{"compound": "Al4ZnNi2Hf", "space_group": "I4/mmm", "system": "Ti atom occupying a Hf lattice site (TiHf), 1/4 substitution", "method": "PBEsol", "D(E) averaged from about 0.4 eV below to about 0.4 eV above EF [states/eV per atom]": 0.395}
{"compound": "Sc4RhPd2In", "space_group": "R-3m", "system": "Au substituting for Pd, 1 in 8", "method": "r²SCAN+SOC", "D(E) averaged from about 0.4 eV below to about 0.4 eV above EF [states/eV per atom]": 0.590}
{"compound": "Cr4MoHf", "space_group": "F-43m", "system": "Ta atom occupying a Hf lattice site (TaHf), 1/4 substitution", "method": "optB86b-vdW", "D(E) averaged from about 0.4 eV below to about 0.4 eV above EF [states/eV per atom]": 1.174}
{"compound": "TaZrSr2O6", "space_group": "Fm-3m", "method": "PBEsol", "D(E) averaged from about 0.4 eV below to about 0.4 eV above EF [states/eV per atom]": 0.183, "Hill-averaged shear modulus GH [GPa]": 82.52, "Hill-averaged Young's modulus [GPa]": 214.7, "single-crystal elastic constant C11 [GPa]": 373.5, "single-crystal elastic constant C12 [GPa]": 82.71, "single-crystal elastic constant C44 [GPa]": 55.41}
{"compound": "Ni2HfSi2", "space_group": "I4/mmm", "system": "Ge atom occupying a Si lattice site (GeSi), 1/18 substitution", "method": "rev-vdW-DF2", "D(E) averaged from about 0.4 eV below to about 0.4 eV above EF [states/eV per atom]": 0.537}
{"compound": "Nb2TiZrN4", "space_group": "P3m1", "system": "neutral Ti antisite on the Zr site (TiZr), cell size N_atoms = 32", "method": "r2SCAN", "D(E) averaged from about 0.4 eV below to about 0.4 eV above EF [states/eV per atom]": 0.325}
{"compound": "Sn2Cu9Sb", "space_group": "C2/m", "system": "Zn atom occupying a Cu lattice site (ZnCu) (site 1 of 4), 1/36 substitution", "method": "r2SCAN", "D(E) averaged from about 0.4 eV below to about 0.4 eV above EF [states/eV per atom]": 0.272}
{"compound": "Ga2Cu2ScMg", "space_group": "P-3m1", "system": "Au atom occupying a Cu lattice site (AuCu), 1/12 substitution", "method": "r2SCAN", "D(E) averaged from about 0.4 eV below to about 0.4 eV above EF [states/eV per atom]": 0.396}
{"compound": "WTaZr2C4", "space_group": "P2/m", "method": "rev-vdW-DF2", "D(E) averaged from about 0.4 eV below to about 0.4 eV above EF [states/eV per atom]": 0.304}
{"compound": "AuSrP", "space_group": "Pmmm", "method": "r2SCAN", "D(E) averaged from about 0.4 eV below to about 0.4 eV above EF [states/eV per atom]": 0.218}
{"compound": "FePdNi6", "space_group": "P-6m2", "method": "BEEF-vdW", "D(E) averaged from about 0.4 eV below to about 0.4 eV above EF [states/eV per atom]": 1.211, "spin polarisation near the Fermi level [%]": -66.49, "maximum site-projected spin moment [Bohr magnetons]": 2.886}
{"compound": "Cu5Al2Ga", "space_group": "Fmmm", "method": "EV93", "D(E) averaged from about 0.4 eV below to about 0.4 eV above EF [states/eV per atom]": 0.209}